{"compound": "C11H11Fe2NO7S2", "space_group": "P-1, no. 2", "method": "r2SCAN+rVV10", "carbon 2p occupation number per atom": 2.5, "DOS-weighted average of E − E_VBM over occupied C 2p states [eV]": -5.79, "oxygen 2p occupation number per atom": 4.4, "DOS-weighted average of E − E_VBM over occupied O 2p states [eV]": -6.07, "sulfur 3p occupation number per atom": 4.2, "DOS-weighted average of E − E_VBM over occupied S 3p states [eV]": -2.90}
{"compound": "I6K2Tc", "space_group": "P21/c, no. 14", "method": "r2SCAN+rVV10", "size of the Tc NMR quadrupolar coupling C_Q [MHz]": 1.84, "highest-frequency Tc NQR line [MHz]": 0.301}
{"compound": "SbZnZr2", "space_group": "P21/m, no. 11", "method": "r²SCAN", "formation energy [eV/atom]": -0.6}
{"compound": "stannite-type Ag2FeS4Sn", "method": "r²SCAN", "C11 [GPa]": 72.9, "C12 [GPa]": 56.2, "C13 [GPa]": 52.9, "C33 [GPa]": 80.4, "C44 [GPa]": 21.3, "C66 [GPa]": 30.6}
{"compound": "RbF·2H2O", "space_group": "Pmc21, no. 26", "method": "r2SCAN+rVV10", "energy above the convex hull [meV/atom]": 3, "cohesive energy [eV/atom]": 3.64, "ρ [g cm⁻³]": 2.36}
{"compound": "beta-Cr2O7P2", "method": "r2SCAN+U shifted to the HSE06 gap", "direct absorption onset at α = 1 μm⁻¹ [eV]": 4.34, "calculated E_onset − E_g [eV]": 0.23, "direct absorption onset at α = 10 μm⁻¹ [eV]": 7.37, "absorption coefficient at 589 nm from direct transitions [per μm]": 0.00, "η_max of an ideal 0.5 μm thick solar cell (direct transitions only) [%]": 0.0}
{"compound": "MgMoNi6", "space_group": "P4/mmm, no. 123", "method": "r²SCAN", "average volume per atom [Å3/atom]": 12}
{"compound": "Ca2AuGa", "space_group": "P21/m", "method": "r²SCAN", "absorption cross section per unit volume of a small sphere in water from 400 to 700 nm [μm²/μm³]": 42, "absorption cross section per unit volume of a small sphere in water from 700 to 1350 nm [μm²/μm³]": 5.0}
{"compound": "Hf2MgZr6", "space_group": "P-6m2, no. 187", "method": "r²SCAN", "DOS at the Fermi level [per eV per atom]": 0.98}
{"compound": "CdMnS2", "space_group": "P3m1, no. 156", "method": "r²SCAN", "mean Bader basin volume V_Bader of Cd [Å^3]": 20.0, "mean Bader basin volume V_Bader of Mn [Å^3]": 14.5, "mean Bader basin volume V_Bader of S [Å^3]": 29.7}
{"compound": "AuSb2Se", "space_group": "C2/m, no. 12", "method": "r²SCAN", "EFG tensor eigenvalue V_zz for Sb [×10²¹ V/m²]": 5.81, "(V_xx − V_yy)/V_zz at the Sb site": 0.00, "size of the Sb NMR quadrupolar coupling C_Q [MHz]": 76.3, "highest-frequency Sb NQR line [MHz]": 22.9, "EFG tensor eigenvalue V_zz for Se [×10²¹ V/m²]": 2.70, "(V_xx − V_yy)/V_zz at the Se site": 0.82}
{"compound": "Rb4KNp3O12", "space_group": "Im-3m", "method": "HSE", "calculated energy band gap [eV]": 2.9}
{"compound": "F12NaRb2Rh3", "space_group": "R-3m, no. 166", "method": "r2SCAN shifted to the HSE06 gap", "direct absorption onset at α = 1 μm⁻¹ [eV]": 3.45, "calculated E_onset − E_g [eV]": 0.06, "direct absorption onset at α = 10 μm⁻¹ [eV]": 4.21, "absorption coefficient at 589 nm from direct transitions [per μm]": 0.00, "η_max of an ideal 0.5 μm thick solar cell (direct transitions only) [%]": 1.4}
{"compound": "ordered Sr0.25Ca0.75Ag", "space_group": "P4/mmm, no. 123", "method": "r²SCAN", "shear modulus of elasticity [GPa]": 15.5, "Young's modulus [GPa]": 40.8, "Poisson's ratio ν": 0.32, "ρ [g cm⁻³]": 5.07, "incompressibility K [GPa]": 37.4, "elastic anisotropy index Aᵁ": 0.10}
{"compound": "Hg2Mo2O7", "space_group": "P-1, no. 2", "method": "r²SCAN", "nearest-neighbour bond length d(Mo–O) [angstrom]": 1.71, "nearest-neighbour bond length d(Hg–O) [angstrom]": 2.11}
{"compound": "C5H5BrN2", "space_group": "P21/c, no. 14", "method": "r2SCAN+rVV10", "carbon 2p occupation number per atom": 2.7, "DOS-weighted average of E − E_VBM over occupied C 2p states [eV]": -5.39, "hydrogen 1s occupation number per atom": 0.6, "DOS-weighted average of E − E_VBM over occupied H 1s states [eV]": -6.70, "nitrogen 2p occupation number per atom": 3.9, "DOS-weighted average of E − E_VBM over occupied N 2p states [eV]": -4.66}
{"compound": "MgSc8Zr2", "space_group": "C2/m, no. 12", "method": "r²SCAN", "net magnetic moment μ [Bohr magnetons per atom]": 0.0}
{"compound": "AlCrS3", "space_group": "Pnma", "method": "r²SCAN", "EFG tensor eigenvalue V_zz for Al [×10²¹ V/m²]": 0.52, "(V_xx − V_yy)/V_zz at the Al site": 0.66, "size of the Al NMR quadrupolar coupling C_Q [MHz]": 1.83, "highest-frequency Al NQR line [MHz]": 0.511, "EFG tensor eigenvalue V_zz for Cr [×10²¹ V/m²]": 0.85, "(V_xx − V_yy)/V_zz at the Cr site": 0.70}
{"compound": "GeLaSn2", "space_group": "P4/mmm, no. 123", "method": "r²SCAN", "bandwidth of hyperbolic dispersion [eV]": 0.00, "mean ε2 over 800–2500 nm (interband only, no Drude term)": 48}
{"compound": "Cl6CsHgLa", "space_group": "P-31c, no. 163", "method": "r2SCAN+rVV10", "calculated energy band gap [eV]": 3.4}
{"compound": "Cu4Ga2Zn3", "space_group": "R-3m, no. 166", "method": "r²SCAN", "copper 3d occupation number per atom": 9.8, "mean energy of the filled copper 3d states measured from the Fermi level [eV]": -3.65, "zinc 3d occupation number per atom": 10, "mean energy of the filled zinc 3d states measured from the Fermi level [eV]": -7.78, "gallium 4s occupation number per atom": 1.3, "mean energy of the filled gallium 4s states measured from the Fermi level [eV]": -6.78}
{"compound": "Al4GeRu5", "space_group": "P4/mmm, no. 123", "method": "r²SCAN", "4d-projected local density of states at the Fermi level per eV per ruthenium atom": 1.14, "3p-projected local density of states at the Fermi level per eV per aluminum atom": 0.15, "4s-projected local density of states at the Fermi level per eV per germanium atom": 0.080, "4p-projected local density of states at the Fermi level per eV per germanium atom": 0.11}
{"compound": "C10H16N2S4", "space_group": "P-1, no. 2", "method": "r2SCAN+rVV10", "average volume per atom [Å3/atom]": 10}
{"compound": "AmLiO2", "space_group": "Pnma, no. 62", "method": "r²SCAN", "ω_p [eV]": 0.82, "root-mean-square Fermi velocity [×10⁵ m/s]": 1.15, "electrical resistivity times electron MFP [×10⁻¹⁶ Ω m²]": 90.9, "smallest principal plasma frequency [eV]": 0.48, "maximum plasma energy ħω_p [eV]": 1.03, "ρλ product along the best axis [×10⁻¹⁶ Ω m²]": 61.4}